Simulation summary

tantalum molybdenum aluminum carbide (Ta₃Mo₃Al₂C₄) [No. 156] | DFT (PBE) | density of states within about 0.4 eV of the Fermi level 0.428 states/eV per atom
ordered Ba₀.₅Sr₀.₅HfAu₂Bi₂ [No. 160] | DFT (PBE) | density of states within about 0.4 eV of the Fermi level 0.488 states/eV per atom
La-Ir-Ag compound La₃Ir₈Ag [No. 160], (0001) in-plane biaxial strain of +1.5% | DFT (PBE) | density of states within about 0.4 eV of the Fermi level 0.776 states/eV per atom
ordered TaW₀.₅Mo₀.₅Al₆ [No. 47], shear strain of +3% between the [001] and [010] directions | DFT-LDA (remark: doubtful) | density of states within about 0.4 eV of the Fermi level 0.376 states/eV per atom
iridium palladium nickel silicide (IrPd₂Ni₅Si₈) [No. 6], ε_[100] = +1.5%, uniaxial | DFT (PBE) | density of states within about 0.4 eV of the Fermi level 0.312 states/eV per atom | energy relative to the unstrained cell 1.252 meV/atom | uniaxial stress, positive in tension 1.859 GPa
TiCrCN [No. 8], 1.5 GPa | DFT (PBEsol) | density of states within about 0.4 eV of the Fermi level 0.403 states/eV per atom | largest spin moment on one atom 1.703 μB
titanium niobium oxide (Ti₃NbO₈) [No. 10] | GFN1-xTB (tight binding) | density of states within about 0.4 eV of the Fermi level 0.341 states/eV per atom
Sr-Bi compound Sr₄Bi₃ [No. 220] | DFT-LDA (remark: doubtful) | density of states within about 0.4 eV of the Fermi level 0.544 states/eV per atom
manganese aluminum carbide (Mn₃AlC) [No. 221], spin polarization neglected | DFT (PBE) | density of states within about 0.4 eV of the Fermi level 1.566 states/eV per atom | energy relative to the ferromagnetic start 152.6 meV per Mn atom
NaSbSTe [No. 25] | SCAN | density of states within about 0.4 eV of the Fermi level 0.207 states/eV per atom
NbYSe₂Te₂ [No. 187] | DFT-LDA | density of states within about 0.4 eV of the Fermi level 0.853 states/eV per atom
titanium iridium oxide (TiIr₃O₈) [No. 65] | DFT (PBEsol) | density of states within about 0.4 eV of the Fermi level 0.405 states/eV per atom